{"compound": "lutetium nickel borocarbide(100) surface", "space_group": "I4/mmm", "system": "6.8 Å film", "method": "DFT-PBEsol", "density of states N(E) averaged over approximately EF ± 0.2 eV [states/eV per atom]": 0.481}
{"compound": "Zr3Ga2(100) surface", "space_group": "P4/mbm", "system": "10.9 Å film", "method": "DFT (LDA)", "density of states N(E) averaged over approximately EF ± 0.2 eV [states/eV per atom]": 1.273}
{"compound": "titanium disilicide", "system": "(001) surface slab, about 9 Å thick, with Hf for the outermost Ti", "method": "PW91", "density of states N(E) averaged over approximately EF ± 0.2 eV [states/eV per atom]": 0.591}
{"compound": "MgPtO2(11-20) surface", "space_group": "R-3m", "system": "4.5 Å film", "method": "DFT-PBE", "density of states N(E) averaged over approximately EF ± 0.2 eV [states/eV per atom]": 0.925}
{"compound": "TiNiSi2", "space_group": "Pmn21", "system": "(100) surface, 3.8 Å film", "method": "DFT-PBEsol", "density of states N(E) averaged over approximately EF ± 0.2 eV [states/eV per atom]": 0.577}
{"compound": "CdI2-type cobalt dioxide", "system": "two-dimensional crystal, 2 layers", "method": "PBE+D3(BJ)", "density of states N(E) averaged over approximately EF ± 0.2 eV [states/eV per atom]": 0.749, "spin polarization ratio near the Fermi energy [%]": -79.65, "maximum spin magnetic moment on a single atom [Bohr magnetons]": 0.746}
{"compound": "TiGeSi", "space_group": "Fdd2", "system": "(100) surface, 4.9 Å film", "method": "DFT-PBEsol", "density of states N(E) averaged over approximately EF ± 0.2 eV [states/eV per atom]": 0.476}
{"compound": "delta-titanium nitride(001) surface", "system": "10.4 Å film", "method": "DFT (r2SCAN)", "density of states N(E) averaged over approximately EF ± 0.2 eV [states/eV per atom]": 0.393}
{"compound": "omega-zirconium", "space_group": "P6/mmm", "method": "DFT (r2SCAN)", "density of states N(E) averaged over approximately EF ± 0.2 eV [states/eV per atom]": 0.892, "average Fermi velocity [10⁵ m/s]": 3.439}
{"compound": "InGaSb2", "space_group": "Cm", "method": "DFT (LDA)", "density of states N(E) averaged over approximately EF ± 0.2 eV [states/eV per atom]": 0.406}
{"compound": "Mn2Fe3(001) surface", "space_group": "Fmmm", "system": "9.9 Å film", "method": "DFT (r2SCAN)", "density of states N(E) averaged over approximately EF ± 0.2 eV [states/eV per atom]": 1.013, "spin polarization ratio near the Fermi energy [%]": 24.31, "maximum spin magnetic moment on a single atom [Bohr magnetons]": 2.725}
{"compound": "Li4Mg", "space_group": "C2/m", "method": "WC", "density of states N(E) averaged over approximately EF ± 0.2 eV [states/eV per atom]": 0.501}
{"compound": "NaAlSi(100) surface", "space_group": "P4/nmm", "system": "12.3 Å film", "method": "DFT-PBEsol", "density of states N(E) averaged over approximately EF ± 0.2 eV [states/eV per atom]": 0.092}
{"compound": "copper", "system": "(110) surface slab, about 9 Å thick, with Pd for the outermost Cu", "method": "DFT (LDA)", "remark": "doubtful", "density of states N(E) averaged over approximately EF ± 0.2 eV [states/eV per atom]": 0.504}
{"compound": "AgCu2Al3(110) surface", "space_group": "P2/m", "system": "7.1 Å film", "method": "DFT (r2SCAN)", "density of states N(E) averaged over approximately EF ± 0.2 eV [states/eV per atom]": 0.249}
{"compound": "low-temperature Ni3Sn2(001) surface", "system": "8.2 Å film", "method": "DFT-PBE", "density of states N(E) averaged over approximately EF ± 0.2 eV [states/eV per atom]": 0.754}
{"compound": "AgAl", "space_group": "R-3m", "method": "DFT-PBEsol", "density of states N(E) averaged over approximately EF ± 0.2 eV [states/eV per atom]": 0.363}
{"compound": "NiAs-type PtSn(11-20) surface", "system": "6.2 Å film", "method": "DFT-PBEsol", "density of states N(E) averaged over approximately EF ± 0.2 eV [states/eV per atom]": 0.417}
{"compound": "In2GaTe4", "space_group": "P3m1", "system": "two-dimensional crystal, 2 layers", "method": "PBE+D3(BJ)", "density of states N(E) averaged over approximately EF ± 0.2 eV [states/eV per atom]": 0.487}
{"compound": "alpha-Sr2VO4(001) surface", "system": "6.3 Å film", "method": "DFT-PBEsol", "density of states N(E) averaged over approximately EF ± 0.2 eV [states/eV per atom]": 0.393, "spin polarization ratio near the Fermi energy [%]": 83.96, "maximum spin magnetic moment on a single atom [Bohr magnetons]": 0.541}
{"compound": "PtZnGa2Al2", "space_group": "R3m", "system": "(010) surface, 8.4 Å film", "method": "PW91", "density of states N(E) averaged over approximately EF ± 0.2 eV [states/eV per atom]": 0.474}
{"compound": "MnCo", "space_group": "P-6m2", "system": "(11-20) surface, 8.5 Å film", "method": "DFT (r2SCAN)", "remark": "doubtful", "density of states N(E) averaged over approximately EF ± 0.2 eV [states/eV per atom]": 1.807}
{"compound": "titanium(110) surface", "space_group": "Fm-3m", "system": "10.0 Å film", "method": "DFT-PBE", "density of states N(E) averaged over approximately EF ± 0.2 eV [states/eV per atom]": 1.605}
{"compound": "TiTaC2", "space_group": "P4/mmm", "method": "DFT (r2SCAN)", "density of states N(E) averaged over approximately EF ± 0.2 eV [states/eV per atom]": 0.282, "average Fermi velocity [10⁵ m/s]": 7.268}
{"compound": "h-TiAl2(010) surface", "system": "12.1 Å film", "method": "DFT-PBEsol", "density of states N(E) averaged over approximately EF ± 0.2 eV [states/eV per atom]": 0.482}
{"compound": "TeSe", "space_group": "P4/mmm", "method": "PW91", "density of states N(E) averaged over approximately EF ± 0.2 eV [states/eV per atom]": 0.607}
{"compound": "CoNiCu(11-20) surface", "space_group": "P3m1", "system": "3.7 Å film", "method": "DFT-PBEsol", "density of states N(E) averaged over approximately EF ± 0.2 eV [states/eV per atom]": 1.322, "spin polarization ratio near the Fermi energy [%]": -71.95, "maximum spin magnetic moment on a single atom [Bohr magnetons]": 1.894}
{"compound": "europium(II) sulfide", "space_group": "Fm-3m", "method": "DFT-PBEsol", "remark": "doubtful", "density of states N(E) averaged over approximately EF ± 0.2 eV [states/eV per atom]": 0.804, "spin polarization ratio near the Fermi energy [%]": 81.65}
{"compound": "ZrNbC2", "space_group": "R-3m", "method": "DFT (r2SCAN)", "density of states N(E) averaged over approximately EF ± 0.2 eV [states/eV per atom]": 0.307, "average Fermi velocity [10⁵ m/s]": 6.577}
{"compound": "NdLaBr4", "space_group": "C2/m", "system": "two-dimensional crystal, 1 layer", "method": "PBE+D3(BJ)", "remark": "doubtful", "density of states N(E) averaged over approximately EF ± 0.2 eV [states/eV per atom]": 0.596, "spin polarization ratio near the Fermi energy [%]": 73.63}
{"compound": "silver", "system": "(0001) surface slab, about 7 Å thick", "method": "DFT-PBEsol", "density of states N(E) averaged over approximately EF ± 0.2 eV [states/eV per atom]": 0.306}
{"compound": "Nb", "system": "(001) film, about 10 Å thick, with Ta for the outermost Nb", "method": "DFT-PBE", "density of states N(E) averaged over approximately EF ± 0.2 eV [states/eV per atom]": 0.885}